First-principles data

Au (gold) (Fm3̄m, No. 225), substitutional W (Au site) at the 1/2⟨110⟩ dislocation of edge character, Burgers vector b = 1/2⟨110⟩, ξ = ⟨112⟩, glide on (111), linear defect density of 1 per 10.0 Å by PBEsol → bulk value of the shortest W bond length 2.83 angstrom, Löwdin partial charge of W in bulk material -0.18 e
added W atom in a-HfAl₂O₅, q = 0, ensemble mean over amorphous models, lowest-energy site in each by r2SCAN (remark: this method missed its lab check; a learned potential made the glass) → first-neighbour distance of the W atom 2.00 angstrom
one extra W atom in amorphous SiC:H containing 42% H, q = +3, ensemble mean over amorphous models, lowest-energy site in each by r2SCAN (remark: this method missed its lab check; the glass is a bond-switching model; charge or spin leaves the guest in some cells) → first-neighbour distance of the W atom 1.78 angstrom